First-principles data

formula  symmetry  system  method  remark  result
alpha-Sn  -  uniaxial [110] strain of -2%  v2-sregTM  -  DOS near EF (about ±0.2 eV) 0.041 states/eV per atom
ZrAgGa2  P4/mmm  -1.5% isotropic strain within the (001) plane  MS2  -  DOS near EF (about ±0.2 eV) 0.350 states/eV per atom; average electron speed at the Fermi level 6.455 10⁵ m/s
HfZrZnIn  I4/mmm  at p = 15 GPa  rMS-RPBEl  -  DOS near EF (about ±0.2 eV) 0.732 states/eV per atom
Hf2Mo  P4/mmm  constrained to the Ta2Mo lattice  DFT-HSE06  -  DOS near EF (about ±0.2 eV) 1.088 states/eV per atom
W2Mo3N5  P-6m2  -  LDA (VWN)  -  DOS near EF (about ±0.2 eV) 0.558 states/eV per atom
ZrTiMo2N2  Pm  -  DFT-r2SCAN  -  DOS near EF (about ±0.2 eV) 0.538 states/eV per atom; unscreened plasma energy averaged over polarisation directions 4.164 eV; direction-averaged ρλ 12.17 10⁻¹⁶ Ω m²
MgSc2O  R3m  -  DFT-r2SCAN  -  DOS near EF (about ±0.2 eV) 0.733 states/eV per atom; average electron speed at the Fermi level 2.863 10⁵ m/s
Nb2Ag  I4/mcm  on the lattice of Nb2Pd  BEEF-vdW  doubtful: the average over energy may be far from the value at the Fermi level itself, and can even change the other way  DOS near EF (about ±0.2 eV) 1.212 states/eV per atom
ZrTaIr6  P4/mmm  -  DFT-r2SCAN  -  DOS near EF (about ±0.2 eV) 0.443 states/eV per atom
NbW5Mo2  I4/mmm  -  DFT (LDA)  -  DOS near EF (about ±0.2 eV) 0.514 states/eV per atom
W2N  Pnnm  constrained to the Nb2N lattice  r²SCAN+SOC  -  DOS near EF (about ±0.2 eV) 0.535 states/eV per atom
CaLa2SnN  P4/mmm  -  HISS  -  DOS near EF (about ±0.2 eV) 0.321 states/eV per atom
Nb4AsP3  C2  under biaxial strain of +1.5% in the (001) plane, other dimensions fixed  HSE12s  -  DOS near EF (about ±0.2 eV) 0.090 states/eV per atom; E(ε) − E(0) 10.98 meV per atom; average in-plane normal stress (+ tensile, − compressive) 7.045 GPa
NiAl3  C2/m  -  r²SCAN+rVV10  -  DOS near EF (about ±0.2 eV) 0.451 states/eV per atom; average electron speed at the Fermi level 6.751 10⁵ m/s
Mg2Pd3Ga  P-3m1  on the lattice of Mg2Pd3Sn  OFR2  -  DOS near EF (about ±0.2 eV) 0.414 states/eV per atom
ZnPt2In  Pmm2  -  HSE12  -  DOS near EF (about ±0.2 eV) 0.209 states/eV per atom; average electron speed at the Fermi level 13.64 10⁵ m/s
W3Ta  Pm-3n  -  DFT (LDA)  -  DOS near EF (about ±0.2 eV) 0.686 states/eV per atom
HfVSi  P4/nmm  -  PBEsol+SOC  -  DOS near EF (about ±0.2 eV) 0.454 states/eV per atom
V2MoIr  P4/mmm  -  DFT (LDA)  -  DOS near EF (about ±0.2 eV) 1.114 states/eV per atom; average electron speed at the Fermi level 3.113 10⁵ m/s
LaAgZn2  R3m  -  WC  -  DOS near EF (about ±0.2 eV) 0.861 states/eV per atom; average electron speed at the Fermi level 3.635 10⁵ m/s
Ti3Au  P4/mmm  -  WC  -  DOS near EF (about ±0.2 eV) 1.046 states/eV per atom; average electron speed at the Fermi level 2.000 10⁵ m/s
LuZr3  P-6m2  -  mBEEF  -  DOS near EF (about ±0.2 eV) 1.007 states/eV per atom; average electron speed at the Fermi level 2.523 10⁵ m/s
RhNiCuAl3  P4mm  -  DFT-PBEsol  -  DOS near EF (about ±0.2 eV) 0.303 states/eV per atom; Voigt–Reuss–Hill shear modulus 82.57 GPa; VRH-averaged elastic modulus E 213.0 GPa; stiffness matrix element C11 234.4 GPa; stiffness matrix element C12 147.4 GPa; stiffness matrix element C13 128.0 GPa
TiZr2  I4/mmm  -  r²SCAN+SOC  -  DOS near EF (about ±0.2 eV) 1.296 states/eV per atom; average electron speed at the Fermi level 2.779 10⁵ m/s